Crystal  Symmetry  Theory  Calculated E_gap [eV]
SnBaO2S  P4/mmm, tetragonal  HSE06  0.00